Simulation summary

With r2SCAN meta-GGA, we obtain for an O atom (bonded to 1 In and 3 Zn; 3.25 Å from the defect) at interstitial H (charge +1; as a hydroxyl; nearest metals Ga at 2.4 Å, Zn at 2.5 Å, Zn at 2.7 Å, Zn at 2.8 Å and Ga at 2.9 Å) in a-InGaZnO4 (remark: such values missed their lab check; a learned potential made the glass; includes a lasting rearrangement of the glass) a ¹⁷O NMR quadrupolar coupling parameter C_Q of 1.69 MHz and an asymmetry parameter of the nuclear quadrupole interaction of 0.72.
With HSE06 on r2SCAN geometries, we obtain for an O atom (bonded to 1 Ga and 2 Zn; 3.80 Å from the defect) at an O vacancy (charge 0; the missing O was bonded to 2 In and 1 Ga; nearest metals In at 1.6 Å, Ga at 1.9 Å, In at 2.0 Å, Ga at 3.2 Å and Ga at 3.2 Å) in amorphous InGaZnO_x (In/Ga/Zn molar ratio 1/3/2) (remark: such values missed their lab check; a learned potential made the glass) a ¹⁷O NMR quadrupolar coupling parameter C_Q of 4.50 MHz.
Calculations on an O atom (bonded to 1 In and 3 Zn at 1.90 to 2.21 Å) in amorphous In-Ga-Zn oxide (In:Ga:Zn = 5:1:3) (defect-free, quenched sample 1) with r2SCAN with semicore states (remark: such values missed their lab check; a learned potential made the glass) yield a ¹⁷O NMR quadrupolar coupling parameter C_Q of -2.52 MHz.
Calculations on an O atom (bonded to 1 In and 2 Ga at 1.82 to 2.44 Å) in indium gallium oxide (amorphous, 1 In per 1 Ga) (defect-free, quenched sample 4) with r2SCAN meta-GGA (remark: such values missed their lab check; a learned potential made the glass) yield a ¹⁷O NMR quadrupolar coupling parameter C_Q of 5.10 MHz and an asymmetry parameter of the nuclear quadrupole interaction of 0.51.
Calculations on an O atom (bonded to 2 In and 1 Ga; 3.38 Å from the defect) at interstitial H (charge +1; as a hydroxyl; nearest metals In at 2.6 Å, In at 2.6 Å, In at 2.7 Å, In at 3.1 Å and In at 3.3 Å) in amorphous InGaZnO_x (In/Ga/Zn molar ratio 3/1/2) with r2SCAN meta-GGA (remark: such values missed their lab check; a learned potential made the glass) yield a ¹⁷O NMR quadrupolar coupling parameter C_Q of 5.37 MHz and an asymmetry parameter of the nuclear quadrupole interaction of 0.12.
Calculations on an O atom (bonded to 4 In; 3.35 Å from the defect) at an O vacancy holding one H (charge +1; as H on metal; the missing O was bonded to 3 In; nearest metals In at 2.1 Å, In at 2.2 Å, In at 2.3 Å, In at 3.5 Å and In at 3.8 Å) in amorphous InGaZnO_x (In/Ga/Zn molar ratio 10/1/1) with r2SCAN meta-GGA (remark: such values missed their lab check; a learned potential made the glass) yield a ¹⁷O NMR quadrupolar coupling parameter C_Q of 2.55 MHz and an asymmetry parameter of the nuclear quadrupole interaction of 0.83.